Calculated properties

With PBEsol, we obtain for a nanosheet of SnSe (+4.5% biaxial strain in its plane) a strain-induced change in total energy of 29.84 meV atom⁻¹ and a mean in-plane stress (σxx + σyy)/2 (negative in compression) of 2.111 N/m. Calculations on trigonal W2Mo2SeTe7 in P3m1 (+3.6% shear strain between [1-100] and [0001]) with rVV10 yield a calculated energy band gap of 0.55 eV. Calculations on tetragonal Hf2MnCo in P4/mmm (P4/mmm order with 33% unlike pairs) with SevenNet-l3i5 (machine-learned potential) yield an average volume per atom of 15.7 Å³/atom. With SevenNet-l3i5 (machine-learned potential), we obtain for hexagonal TaW4C5 in P-6m2 (+1.5% biaxial strain in the (0001) plane) a strain-induced change in total energy of 10.64 meV atom⁻¹ and an average in-plane stress (tensile positive) of 10.32 GPa. With PBE, we obtain for trigonal Au2CuIn3 in P-3m1 an average volume per atom of 21.8 Å³/atom. With PBE, we obtain for BaReH9 in P63/mmc (on the lattice of SrReH9) an average nearest-neighbor distance ⟨dNN⟩ of 1.774 Å and a mean Ba-site bond distance (CN = 18) of 2.720 Å. With PBEsol, we obtain for rhombohedral AgAu3O2 in R-3m an E_form of 0.01 eV/atom. With SevenNet-0 (machine-learned potential), we obtain for rhombohedral CuAlOSe in R3m (remark: doubtful: it relaxed to a cell whose proportions differ from the given one's by over 8%) an average volume per atom of 15.0 Å³/atom. With SevenNet-0 (machine-learned potential), we obtain for rhombohedral Mo2RhCoAl4 in R-3m (at 12 GPa) an average volume per atom of 13.3 Å³/atom. Calculations on hexagonal Li3N in P6/mmm (+3% biaxial strain in the (10-10) plane, other dimensions held) with PBEsol yield a strain-induced change in total energy of 7.016 meV atom⁻¹ and an average in-plane stress (tensile positive) of 3.755 GPa. Calculations on Sb4S3Te3 in C2/m (+2% biaxial strain in the (001) plane, other dimensions held) with PBE+D3(BJ) yield a strain-induced change in total energy of 5.405 meV atom⁻¹ and an average in-plane stress (tensile positive) of 1.422 GPa. With PBEsol, we obtain for In2GaP3 in P3m1 (remark: doubtful: it includes the strain energy of another functional's geometry) an E_form of -0.25 eV/atom. Calculations on CdCu3O4 in Pm (+3.6% biaxial strain in the (001) plane) with PET-OMat-S (machine-learned potential) yield an average volume per atom of 12.8 Å³/atom. Calculations on orthorhombic FeCo9 in Amm2 with PBE yield a maximum first-shell bond length around iron of 2.516 Å. Calculations on tetragonal V2CN in P4/mmm (-0.8% biaxial strain in the (110) plane) with GFN1-xTB (tight binding) yield a wavenumber of the lowest-lying optical phonon at the Brillouin zone centre (negative if imaginary) of 149.2 cm⁻¹. Calculations on InAl3O6 in Cm with PBE yield a bulk modulus B of 159 GPa.